Computed values

compound	symmetry	case	method	formation energy [eV per atom]
lithium nickel oxide LiNi2O4	Imma, #74	-	hybrid DFT (HSE06)	-1.24
Sc3CdN	Pm-3m	-	DFT (r2SCAN)	-1.12
BaLaMgRuO6	I-4, #82	-	r2SCAN+rVV10	-2.72
ZnAlAsS	R3m, #160	-	DFT (r2SCAN)	-0.80
barium magnesium silicide BaMgSi	P4/nmm, #129	-	DFT (r2SCAN)	-0.48
LiFeGeO4	R3, #146	-	r2SCAN+U	-1.94
Co4GeO8	F-43m, #216	ISPIN = 1	DFT (r2SCAN)	-1.37
Ag3NiF6	P21/c	-	r2SCAN+U	-1.56
intermetallic Mg2AgCd8	P4/mmm, #123	-	DFT (r2SCAN)	-0.04
intermetallic LuCo2	Fd-3m, #227	-	DFT (LDA)	-0.34
chromium iridium boride Cr2IrB2	Pnnm, #58	-	DFT (r2SCAN)	-0.34
intermetallic La16Al13	P-62m, #189	-	DFT (r2SCAN)	-0.42